| Formula | System | Method | Remark | Saddle-point energy relative to the initial site, ZPE not included [eV] |
|---|---|---|---|---|
| subsurface S migration toward the (111) surface of Ir | 1.7 × 10¹⁴ S atoms/cm², migration from the most favorable site 2.15–4.3 Å deep to the most favorable one no deeper than 2.15 Å | BEEF-vdW on rescaled rev-vdW-DF2 geometries | not checked against measurements; a host atom moved far off its site; the saddle leads to a state with a displaced host atom; not the effective barrier, as the route passes a lower minimum that would trap the atom | 0.06 |
| diffusion of subsurface C toward the Si-terminated NiSi₂(111) surface | 2.0 × 10¹⁴ C atoms/cm², migration from the most favorable site 2.58–5.16 Å deep to the most favorable one no deeper than 2.58 Å | r²SCAN+rVV10 on rescaled rev-vdW-DF2 geometries | not checked against measurements; a whole plane shifted sideways, so it may depend on the slab's size; not the effective barrier, as the route passes a lower minimum that would trap the atom | 0.46 |
| migration of the H atom deeper into Ru at its (0001) surface | weakest-bound H_ads of 9 per cell (15.7 atoms nm⁻²), starting in the first 2.15 Å below the surface and ending 2.15–4.3 Å below it, both at minimum-energy sites, coadsorbates staying on the surface | r²SCAN+rVV10 on rescaled rev-vdW-DF2 geometries | not checked against measurements; not the effective barrier, as the route passes a lower minimum that would trap the atom | 0.67 |
| outward diffusion of O at the Al-terminated Al3Ti(110) surface | the most weakly bound atom of an adsorbed layer of 5.7 O atoms/nm² (4 per cell), with the others left on the surface, from its most stable site up to 2.15 Å deep to that on the surface | rev-vdW-DF2 | not checked against measurements; a lower minimum on the inner side makes the barrier from there higher; the highest saddle may be that of a move along the surface; the saddle leads to a state with another adatom moved; not the effective barrier, as the route passes a lower minimum that would trap the atom | 0.32 |
| C diffusion into the Ni/Si-terminated NiSi(111) surface | b<a<c axes, C at 1.3 atoms per nm², from the minimum-energy site in the 0–2.15 Å depth range to the minimum-energy site in the 2.15–4.3 Å depth range | RPBE on rescaled rev-vdW-DF2 geometries | not checked against measurements; a host atom moved far off its site; not the effective barrier, as the route passes a lower minimum that would trap the atom | 1.18 |
| subsurface S migration toward the (111) surface of Mo | 1.9 S nm⁻², emergence from the most stable subsurface site (2.15–4.3 Å deep) to the most stable surface site | BEEF-vdW on rescaled rev-vdW-DF2 geometries | not checked against measurements; metastable, as a structure with a displaced host atom lies over 1 eV lower; the saddle leads to a state with a displaced host atom; not the effective barrier, as the route passes a lower minimum that would trap the atom | 0.60 |
| diffusion of subsurface S toward the Si-terminated NbSi₂(10-12) surface | 1.0 × 10¹⁴ S atoms/cm², migration from the most favorable site 2.15–4.3 Å deep to the most favorable one no deeper than 2.15 Å | RPBE on rescaled rev-vdW-DF2 geometries | not checked against measurements; metastable, as a structure with a displaced host atom lies over 1 eV lower; the saddle leads to a state with a displaced host atom; not the effective barrier, as the route passes a lower minimum that would trap the atom | 0.12 |
| inward transport of F at the Si-terminated hexagonal MoSi₂(10-11) surface | weakest-bound F_ads of 4 per cell (5.6 atoms nm⁻²), starting in the first 2.15 Å below the surface and ending 2.15–4.3 Å below it, both at minimum-energy sites, coadsorbates staying on the surface | rev-vdW-DF2 | not checked against measurements; metastable, as a structure with a displaced host atom lies lower; the saddle leads to a state with a displaced host atom; not the effective barrier, as the route passes a lower minimum that would trap the atom | 0.40 |